Calculated properties

## lanthanum yttrium aluminum oxide LaYAl2O6 (I-42m)
revTPSS results
volume: 10.5 Å³ per atom